A surface Al atom (bonded to 4 O, and to Cl of the adsorbate; 3.1 Å below the adsorbate-free surface's top heavy atom) beside reacted HfCl4 (split into Cl3Hf (on F and O) and Cl (on Al)) on F-terminated amorphous Al2O3 (7.2 F nm⁻²) (at a coverage of 0.90/nm²) was studied in r2SCAN ΔSCF on r2SCAN+rVV10 geometries (remark: its lab check passed, but had no case like this; one small patch, and a learned potential made the glass; the surface is metastable, as it has a lower form; its calibration, in a metal, may not carry over; other products may be lower), where its E_B(Al 2p3/2) (adsorbate-free surface E_vac = 0, calibrated to one experimental line) equals 80.86 eV.